Calculated properties

compound	symmetry	case	functional	remark	mean electron mass [m_e]
CdAg2C2O6	P-3	-	r2SCAN meta-GGA	-	0.53
monoclinic Cs₂PbZn₂S₄	C2/m	+0.8% biaxial strain in the (001) plane	GGA-PBEsol	-	0.47
cubic Hf₄IrRh₃As₄	P4̄3m	-	GGA-PBEsol	doubtful: the gap is so narrow that the bands may be inverted	0.11
monoclinic Sc₃GaAl₂N₆	Cm	-1.6% uniaxial strain along [001]	BLYP	-	0.82
rhombohedral Cd₆S₅Te	R3	+1% uniaxial strain along [1-100]	HSE06 hybrid DFT	-	0.16
zinc-blende magnesium selenide	F4̄3m	+3.38% shear strain between [001] and [110]	GGA-PBEsol	-	0.18
tetragonal ZnPb₄Se₄Te	I4mm	-	GGA-PBEsol	-	0.21
monoclinic Rb₂HgSe₂	C2/m	on the lattice of Cs2HgSe2	optPBE-vdW	doubtful: a control may not isolate what it is meant to, or may not be quite as described	0.35
CsB3S5	P1	-	r2SCAN meta-GGA	-	1.10
monoclinic C₂H₈N₂	P2₁/c	at 4 GPa	r²SCAN+D4	-	0.57
triclinic C₈H₆ClN	P1̄	-	HSE06+D3	doubtful	3.18
orthorhombic ordered MgTe₀.₂Se₀.₈	Immm	-	r2SCAN meta-GGA	doubtful	0.30
CaInBr3	Pnma	-	DFT-LDA	-	0.48
triclinic C₁₄H₁₈Br₂At₂N₂	P1̄	at 3 GPa	r2SCAN meta-GGA	doubtful	4.11
tetragonal NaAlSiS₄	I4̄	on the lattice of AgAlSiS4	HSE06 hybrid DFT	doubtful	0.77
thortveitite (scandium disilicate)	C2/m	at 5 GPa	HLE17	-	2.85